At the r2SCAN molecular dynamics level, one impact of a neutral 50 eV Ar atom on p(2×2)-reconstructed Si(100) (initially bare, buckled dimers) after an uptake of 10.2 Cl atoms nm⁻² (normal incidence, aimed at a point 0.1 Å from the middle of the widest gap between the top atoms, trajectory passing 0.29 Å from Cl 1.1 Å below the top and 0.60 Å from Si 3.0 Å below the top, slab at 0 K, depth measured down from the host's highest atom, negative above it) (remark: one trajectory, not a mean) shows a kinetic energy of the substrate at t = 416.3 fs of 8.82 eV and a kinetic energy of the substrate at t = 500.3 fs of 6.67 eV.

At the HSE06 on r2SCAN geometries level, a Ga atom (bonded to 4 O; 3.46 Å from the defect) at an O vacancy holding one H (charge +1; as H on metal; the missing O was bonded to 2 Ga and 2 Zn; nearest metals Zn at 1.9 Å, Ga at 1.9 Å, Zn at 2.4 Å, Ga at 2.4 Å and Zn at 3.4 Å) in amorphous Ga-Zn-O with Ga:Zn = 2:1 (remark: such values missed their lab check; a learned potential made the glass) shows a ⁷¹Ga quadrupolar coupling constant C_Q of 14.2 MHz.